{"formula": "ordered Ca2Cu4Sn0.5Ge0.5As3", "sg": "I-42m", "xc": "HSE06", "volume [Å³/atom]": 18.2}
{"formula": "SnGe2SiO8", "sg": "Cmmm", "xc": "r²SCAN", "mean electron effective mass [m_e]": 0.28}
{"formula": "TiVPb2S8", "sg": "P-3m1", "xc": "rVV10", "bulk modulus [GPa]": 39}
{"formula": "ScCrC2", "sg": "P4/nmm", "xc": "PET-OMat-S (machine-learned potential)", "elastic constant C44 [GPa]": 56.85, "Poisson's ratio (Hill average)": 0.326, "longitudinal speed of sound in a polycrystal [km/s]": 7.916, "transverse speed of sound in a polycrystal [km/s]": 4.019, "elastic Debye temperature [K]": 612.0}
{"formula": "Nb3Co2Cu", "sg": "P4/mmm", "xc": "RPA@r2SCAN", "formation energy [eV/atom]": 0.04}
{"formula": "In3AlP4", "sg": "R-3m", "case": "+3% uniaxial strain along [0001]", "xc": "LDA", "remark": "doubtful", "density of states within about 0.2 eV of the Fermi level [states/eV per atom]": 0.513}
{"formula": "C5H3I2N", "sg": "Fmm2", "case": "at 3 GPa", "xc": "r2SCAN+D4", "mean electron effective mass [m_e]": 0.73}
{"formula": "nickel tantalate", "sg": "Cmmm", "xc": "LDA", "remark": "not the ground state", "theoretical band gap [eV]": 0.00}
{"formula": "ordered Mg0.75Zn0.25Ge0.5Si0.5O3", "sg": "P1", "xc": "PBEsol", "theoretical band gap [eV]": 3.00}
{"formula": "ordered In0.8Ga0.2As0.2Sb0.8", "sg": "Imm2", "case": "-0.8% (001) biaxial strain", "xc": "r²SCAN", "longest distance from As to its first shell of neighbours [Å]": 2.684, "strain normal to the (001) plane [%]": 0.832}
{"formula": "HfZrTi4Mo2C6", "sg": "Pm", "xc": "PET-OMat-S (machine-learned potential)", "volume [Å³/atom]": 12.2}
{"formula": "FeCoO4", "sg": "Imm2", "case": "in the unit cell of FeIrO4", "xc": "r²SCAN", "net magnetic moment [μB/atom]": 0.33}